At the r2SCAN level, the Ni_Ca defect in Al2 Ca1 O4 in P2₁/m, No. 11 (1 of 4 replaced) shows a substitution energy of 5.88 eV.
According to r2SCAN+SOC, the Sb_Se defect (next to 3 Cu and 1 Si) in Cu2 Se3 Si1 in Imm2, No. 44 (1 of 15 replaced) (remark: doubtful: it includes the strain energy of another functional's geometry) has a substitution energy of 1.72 eV.